formula	symmetry	system	functional	remark	result
Si (silicon)	-	Fe(i), charge 0, spin 1, about Td symmetry, nucleus: Fe with 10 Si at 2.39 to 2.74 Å, part of the defect and with the most spin	DD-PBE0 on HSE06 geometries	transition-metal guests' couplings missed their lab check; the orbital term is left out, and may be large	isotropic ⁵⁷Fe hyperfine coupling constant A_iso -16.9 MHz; b(⁵⁷Fe) in A∥ = a + 2b 0.00 MHz
cubic Pt (platinum)	#225	free-standing [110] NW (diameter 0.74 nm), 8 atoms/cell, 300 K, I ∥ wire axis	r2SCAN on rescaled PBEsol geometries	not checked against measurements; functionals differ widely on its moments; another spin state competes	ballistic conductance G_b 7.72 G₀; ballistic conductance per unit cross-sectional area 1.36 ×10¹⁵ S/m²; (G_bal/A)/(G_bal/A)_bulk 0.669; CRTA conductivity divided by the bulk value at identical τ 0.553; G↑/(G↑ + G↓) in the ballistic limit (↑ = majority spin) 37 %
interstitial fluorine in the asymmetric Σ75 52.2° grain boundary (3 -4 0)/(2 -11 10) of body-centred cubic molybdenum	-	129 sites prescreened with a machine-learned potential, this one at rank 41 from the most stable, 0.67 solute atoms per square nanometre	PBEsol + Landauer transport	the same calculation in r2SCAN missed its lab check on pure metals' clean boundaries; it moved off that site as it relaxed	impurity-induced excess boundary resistance (resistance × area) 0.039 fΩ m²; Sharvin-corrected specific resistance 0.945 fΩ m²; mean electron reflection probability for incidence from the (3 -4 0) grain 53.8 %; mean electron reflection probability for incidence from the (2 -11 10) grain 53.1 %; specific Landauer conductance (per unit area) 0.5658 ×10¹⁵ S/m²
amorphous InGaO_x (In/Ga = 3/1)	-	In atom (bonded to 6 O at 2.10 to 2.48 Å), pristine structure from quench run 2	r2SCAN with semicore states	such values missed their lab check, which had only other elements; a learned potential made the glass	¹¹⁵In nuclear quadrupole coupling constant (C_Q) 250 MHz